PW91 predicts that 3R-molybdenum(IV) telluride (space group R3m, rhombohedral) (under 1 GPa pressure) (remark: doubtful: it includes the strain energy of another functional's geometry) has a relative enthalpy ΔH (vs. trigonal-prismatic 2H) of 3.45 meV/atom.
DFT-LDA predicts that cubic cesium monoantimonide (space group F-43m, cubic) has an E_form of 0.75 eV/atom.
DFT (PBEsol) predicts that monoclinic Al3InSc2N6 (space group Cm, monoclinic) ((001) plane strained biaxially by -1.5%) has a CBM effective mass of 0.55 m_e.
DFT (PBE) predicts that HfZrN2 (space group P-3m1) (P-3m1 order with 12% unlike pairs) has a D_calc of 10.38 g cm⁻³, a mean nearest-neighbour distance of 2.278 Å, a unit cell dimension a of 3.171 Å and a c of 21.88 Å.